Crystal  Symmetry  System  Functional  Remark  Result  measured
Ni4AuIn  C2/m  under 5 GPa pressure  vdW-DF-C09  -  electronic density of states near the Fermi level (within about 0.2 eV) 1.207 states/eV per atom  -
Ag3In2Sn2  I4mm  (001) biaxial strain, ε = -1%  DFT-LDA  -  electronic density of states near the Fermi level (within about 0.2 eV) 0.310 states/eV per atom  -
LaAg5  F-43m  -  BEEF-vdW  -  electronic density of states near the Fermi level (within about 0.2 eV) 0.647 states/eV per atom  -
TiPt4Cu  F-43m  using the TiCo4Cu cell parameters  DFT-LDA  -  electronic density of states near the Fermi level (within about 0.2 eV) 0.522 states/eV per atom  -
Au3Cu  Pmmn  -  LAK  -  electronic density of states near the Fermi level (within about 0.2 eV) 0.268 states/eV per atom  -
V3Si2C2N3  R3m  -  N12  -  electronic density of states near the Fermi level (within about 0.2 eV) 0.561 states/eV per atom; spin polarization P close to the Fermi level 7.66 %; largest local magnetic moment (spin contribution) 0.444 μB  -
YCuSi  P63/mmc  -  rev-vdW-DF2  -  electronic density of states near the Fermi level (within about 0.2 eV) 0.426 states/eV per atom  -
L21 GdAg2In  -  +6.75% [110]/[001] shear strain  WC  -  electronic density of states near the Fermi level (within about 0.2 eV) 0.433 states/eV per atom; mean carrier speed at the Fermi energy 5.939 10⁵ m/s; spin polarization P close to the Fermi level -23.79 %; largest local magnetic moment (spin contribution) 6.995 μB  -
TaCo5Zn4  P4/mmm  using the TaPd5Zn4 cell parameters  DFT (PBEsol)  -  electronic density of states near the Fermi level (within about 0.2 eV) 1.463 states/eV per atom; spin polarization P close to the Fermi level -59.63 %; shear modulus (VRH average) 23.23 GPa; VRH Young's modulus 60.86 GPa; elastic stiffness coefficient c11 84.44 GPa; elastic stiffness coefficient c12 50.76 GPa  -
TiFe2In  P4/mmm  -  rVV10  -  electronic density of states near the Fermi level (within about 0.2 eV) 0.856 states/eV per atom; mean carrier speed at the Fermi energy 1.892 10⁵ m/s; spin polarization P close to the Fermi level -63.14 %; shear modulus (VRH average) 77.45 GPa; VRH Young's modulus 197.7 GPa; elastic stiffness coefficient c11 267.0 GPa  -
FePt  Pm-3m  -  DFT-LDA  not the ground state  electronic density of states near the Fermi level (within about 0.2 eV) 1.566 states/eV per atom; mean carrier speed at the Fermi energy 2.890 10⁵ m/s; spin polarization P close to the Fermi level -82.42 %; largest local magnetic moment (spin contribution) 3.031 μB  FePt (CuAuI type, P4/mmm): ordered moment 2.8 μB (for Fe, 300 K, atomically ordered)
Mg4PdPt2  R-3m  -  HSE06 hybrid DFT  -  electronic density of states near the Fermi level (within about 0.2 eV) 0.271 states/eV per atom; shear modulus (VRH average) 36.66 GPa; VRH Young's modulus 97.05 GPa; elastic stiffness coefficient c11 147.9 GPa; elastic stiffness coefficient c12 75.45 GPa; elastic stiffness coefficient c13 60.49 GPa  -
Pt7In3  C2/m  uniaxial strain ∥ [010]: +1.6%, transverse dimensions constant  r2SCAN meta-GGA  -  electronic density of states near the Fermi level (within about 0.2 eV) 0.528 states/eV per atom; strain energy 3.347 meV/atom; σ_uniaxial (tensile > 0) 3.960 GPa  -
Zr3S2Se2Te2  P3m1  -  vdW-DF  -  electronic density of states near the Fermi level (within about 0.2 eV) 0.199 states/eV per atom  -
Hf2Ni3Si4  P-3m1  -  WC  -  electronic density of states near the Fermi level (within about 0.2 eV) 0.352 states/eV per atom  -
Sr2ZrPd3Sb4  P-4m2  -  HISS  -  electronic density of states near the Fermi level (within about 0.2 eV) 0.316 states/eV per atom  -
Ta4VPd  Amm2  -  DFT-LDA  -  electronic density of states near the Fermi level (within about 0.2 eV) 0.905 states/eV per atom  -
IrCo4NiGa2  R-3m  -  OFR2  -  electronic density of states near the Fermi level (within about 0.2 eV) 0.833 states/eV per atom; spin polarization P close to the Fermi level -48.88 %; largest local magnetic moment (spin contribution) 1.472 μB  -
ordered Mo0.5W0.5C  P-6m2  using the NbMoC2 cell parameters  HSEsol  -  electronic density of states near the Fermi level (within about 0.2 eV) 0.141 states/eV per atom; shear modulus (VRH average) 264.8 GPa; VRH Young's modulus 632.5 GPa; elastic stiffness coefficient c11 625.1 GPa; elastic stiffness coefficient c12 196.4 GPa; elastic stiffness coefficient c13 142.2 GPa  -
MoP2  Cmc21  -0.8% biaxial strain in the (001) plane  AM05  -  electronic density of states near the Fermi level (within about 0.2 eV) 0.165 states/eV per atom  -
TaPtSi  F-43m  -  r2SCAN meta-GGA  -  electronic density of states near the Fermi level (within about 0.2 eV) 1.198 states/eV per atom; mean carrier speed at the Fermi energy 2.662 10⁵ m/s; energy difference ΔE with respect to the Pnma phase 386.9 meV/atom  -
MoFe7  P-6m2  -  vdW-DF-C09  -  electronic density of states near the Fermi level (within about 0.2 eV) 1.156 states/eV per atom; largest local magnetic moment (spin contribution) 0.031 μB  -
Cu6CoNi  P-6m2  -  LDA (VWN)  -  electronic density of states near the Fermi level (within about 0.2 eV) 0.604 states/eV per atom; largest local magnetic moment (spin contribution) 1.563 μB  -
YNiMn  Pmma  -  DFT (PBEsol)  -  electronic density of states near the Fermi level (within about 0.2 eV) 1.228 states/eV per atom  -